Formula  Space group  Method  Remark  Result
trigonal Ba2InRh4Sn  P-3m1  r2SCAN meta-GGA  -  absorption of a small sphere in water (400 to 700 nm) 18 μm²/μm³; absorption of a small sphere in water (700 to 1350 nm) 5.3 μm²/μm³
orthorhombic CrSiV2  Ama2  r2SCAN meta-GGA  -  states at the Fermi level per eV per atom of its element (V 3d) 0.57; states at the Fermi level per eV per atom of its element (Cr 3d) 0.51; states at the Fermi level per eV per atom of its element (Si 3p) 0.053
triclinic AuF6Ir  P-1  r2SCAN meta-GGA  -  bulk over shear modulus 2.74; longitudinal sound speed 2.44 km/s; transverse sound speed 1.21 km/s; mean sound speed 1.36 km/s; Debye temperature 167 K; minimum lattice thermal conductivity 0.46 W/(m K)
tetragonal Ba4In2S5Se2  P4/mbm  r²SCAN+rVV10  -  mean electron mass 0.42 electron masses
monoclinic AcCl6LiTl2  P21/c  r²SCAN+rVV10  -  volume 28.6 Å³ per atom
monoclinic FeMnOTe  P21/m  r2SCAN meta-GGA  -  field gradient Vzz (Mn) -7.53 ×10²¹ V/m²; field gradient's asymmetry (Mn) 0.61; quadrupole coupling size (Mn) 60.1 MHz; highest NQR line (Mn) 17.0 MHz; field gradient Vzz (Fe) 2.66 ×10²¹ V/m²; field gradient's asymmetry (Fe) 0.27
rhombohedral Ni2ScSn2Zr  R3m  r2SCAN meta-GGA  metallic, and in good metals electrons carry most of the heat  bulk over shear modulus 1.97; longitudinal sound speed 5.25 km/s; transverse sound speed 2.89 km/s; mean sound speed 3.22 km/s; Debye temperature 358 K; minimum lattice thermal conductivity 0.86 W/(m K)
tetragonal F7KRb2Zn2  I4/mmm  r2SCAN meta-GGA  -  distance to the next valence band 0.00 eV